Calculated properties

r²SCAN molecular dynamics predicts that one impact of a neutral 25 eV Ar atom on Si(111), with one H on each top Si atom, after 7.8 exchanges per nm² of H for F (incident along the normal, on a line that passes 1.72 Å from F 1.6 Å above the top and 1.72 Å from Si at the top, slab at 0 K, at the moment of the greatest force on the projectile) (remark: the slab is thin for this impact; one trajectory, not a mean) has a depth of the incident particle beneath the highest host atom (negative when above) of -0.63 Å.
r²SCAN molecular dynamics predicts that one impact of a neutral 25 eV Ar atom on fluorinated monoclinic HfO2 (-111) with 18.3 fluorine atoms per square nanometre, after 4.6 replacements per square nanometre of an O atom by 2 fluorine atoms (normally incident, aimed 0.85 Å from F at depth 2.1 Å and 1.61 Å from Hf at depth 2.9 Å, substrate temperature 0 K, depths relative to the highest substrate atom, negative above it) (remark: one trajectory, not a mean) has a depth coordinate of the projectile at time 34.7 fs of 1.04 Å, a depth coordinate of the projectile at time 39 fs of 1.35 Å, a depth coordinate of the projectile at time 62.5 fs of 2.26 Å, a depth coordinate of the projectile at time 110.1 fs of 2.35 Å, a depth coordinate of the projectile at time 181.9 fs of 0.66 Å and a depth coordinate of the projectile at time 223.9 fs of -0.55 Å.
r²SCAN molecular dynamics gives one impact of a neutral 35 eV Ar atom on Si3N4 (amorphous, rearranged, with NH2 and NH) (normally incident, aimed 1.12 Å from N at depth 4.2 Å and 0.41 Å from Si at depth 5.2 Å, substrate temperature 0 K, depths relative to the highest substrate atom, negative above it) (remark: one trajectory, not a mean; a learned potential made the glass) a depth coordinate of the projectile at time 1 fs of -1.05 Å, a depth coordinate of the projectile at time 6 fs of -0.40 Å, a depth coordinate of the projectile at time 11 fs of 0.25 Å, a depth coordinate of the projectile at time 16 fs of 0.90 Å, a depth coordinate of the projectile at time 21.1 fs of 1.55 Å and a depth coordinate of the projectile at time 26.2 fs of 2.19 Å.
r²SCAN molecular dynamics gives one impact of a neutral 25 eV He atom on bare W(100) (incident along the normal, on a line that passes 1.18 Å from W at the top and 1.79 Å from W at the top, slab at 0 K, depths below the host's highest atom, negative above it) (remark: one trajectory, not a mean) a depth coordinate of the projectile at time 12.5 fs of 0.50 Å, a depth coordinate of the projectile at time 15.3 fs of 0.96 Å, a depth coordinate of the projectile at time 30.4 fs of 2.43 Å, a depth coordinate of the projectile at time 46.3 fs of 1.21 Å, a depth coordinate of the projectile at time 87.4 fs of 2.93 Å and a depth coordinate of the projectile at time 140.3 fs of 3.40 Å.
r²SCAN molecular dynamics predicts that one impact of a neutral 4 eV Xe atom on pristine Pt(111) (θi = 45° from the normal, impact parameters b1 = 1.61 Å and b2 = 0.84 Å (both top-layer Pt), Ts = 0 K, depth = 0 at the topmost host atom, negative above) (remark: one trajectory, not a mean) has a depth coordinate of the projectile at time 142.4 fs of -2.18 Å, a depth coordinate of the projectile at time 178.4 fs of -2.31 Å, a depth coordinate of the projectile at time 244.4 fs of -2.88 Å, a depth coordinate of the projectile at time 304.4 fs of -3.47 Å, a depth coordinate of the projectile at time 334.4 fs of -3.77 Å and a depth coordinate of the projectile at time 394.4 fs of -4.35 Å.
r²SCAN molecular dynamics gives one impact of a neutral 25 eV H atom on amorphous SiO2 with 4.1 Si-CH3 per nm² (incident along the normal, on a line that passes 0.98 Å from H 1.2 Å above the top and 1.54 Å from H 1.4 Å above the top, slab at 0 K, depths below the host's highest atom, negative above it) (remark: the slab is thin for this impact; one trajectory, not a mean; a learned potential made the glass) a depth coordinate of the projectile at time 5.7 fs of -0.12 Å, a depth coordinate of the projectile at time 6.6 fs of 0.51 Å, a depth coordinate of the projectile at time 11.2 fs of 3.66 Å, a depth coordinate of the projectile at time 15.9 fs of 6.78 Å, a depth coordinate of the projectile at time 17.5 fs of 7.70 Å and a depth coordinate of the projectile at time 19.3 fs of 8.48 Å.
r²SCAN molecular dynamics predicts that one impact of a neutral 35 eV Ar atom on amorphous Al2O3 with no surface termination (incident along the normal, aimed at a point 0.1 Å from the middle of the widest gap between the top atoms, trajectory axis 0.60 Å from O sitting 1.6 Å below the top and 1.78 Å from Al sitting 1.7 Å below the top, slab temperature 0 K, depth below the host's uppermost atom (above it counts as negative)) (remark: one trajectory, not a mean; a learned potential made the glass) has a depth coordinate of the projectile at time 1 fs of -1.72 Å, a depth coordinate of the projectile at time 6 fs of -1.07 Å, a depth coordinate of the projectile at time 11 fs of -0.43 Å, a depth coordinate of the projectile at time 16.1 fs of 0.19 Å, a depth coordinate of the projectile at time 18.3 fs of 0.41 Å and a depth coordinate of the projectile at time 23 fs of 0.80 Å.
r²SCAN molecular dynamics predicts that one impact of a neutral 5 eV F atom on unsupported ML h-BN (normal incidence, on a line 0.71 Å from B and 0.73 Å from N, both at the top, slab at 0 K, depth measured down from the highest host atom, negative above it) (remark: one trajectory, not a mean) has a depth coordinate of the projectile at time 115 fs of -1.39 Å, a depth coordinate of the projectile at time 156.8 fs of -1.38 Å and a depth coordinate of the projectile at time 198.7 fs of -1.49 Å.